Simulation summary

## reaction Ru(PhEt)(chd)* + O* → Ru(PhEt)* + cyclo[CH(O)CH2CH2CHCHCH]* on Ru(0001) precovered with 7.5 O per nm², 1.59 nm² cell, PhEt: ethylbenzene, chd: 1,3-cyclohexadiene
rev-vdW-DF2 results
remark: this method missed its lab check on clean surfaces' barriers; the clean surface's value is doubtful; only an estimate, as no saddle converged; the clean surface's cell may differ in width; it binds differently on the clean surface
coverage-induced shift of the transition-state energy from its clean-surface value, both relative to the gas phase: 2.29 eV

## *SiCH3 → *CH3 + *Si on Mo(110) predosed with carbon to 12.5 atoms nm⁻², 1.12 nm² cell
rev-vdW-DF2 results
remark: this method missed its lab check on clean surfaces' barriers; the layer has a lower arrangement that the search missed; the barrier may be too high, as the path starts above the reactants' lowest state; the surface itself rearranges; counts from the reactant's rearranged layer; the top may be too high, as its layer is in a higher form than the reactant's; may include a further rebuilding of the surface; the barrier may be too low, as DFT didn't follow the whole path
coverage-induced shift of the transition-state energy from its clean-surface value, both relative to the gas phase: 0.10 eV